First-principles data

NbC (Fm-3m), tensile loading in the [110] direction, uniaxial stress state by DFT-PBEsol (remark: not checked against measurements; in r2SCAN an instability sets in before the peak) → nominal tensile strain at the stress maximum 40 %
NbAl3 (I4/mmm), D0₂₂, ideal tension in [001], relaxed transverse and shear stresses by DFT-PBEsol (remark: not checked against measurements; in r2SCAN an instability sets in before the peak) → nominal tensile strain at the stress maximum 25 %
Ni3Si (Pm-3m), L1_2 phase, under uniaxial tensile stress along [110] by DFT-PBEsol (remark: not checked against measurements; in r2SCAN an instability sets in before the peak) → nominal tensile strain at the stress maximum 10 %
In2O3 (Ia-3), bixbyite (Ia-3), pulled along [111], other stress components allowed to relax by RPBE (remark: not checked against measurements; earlier instabilities weren't tested) → nominal tensile strain at the stress maximum 11.1 %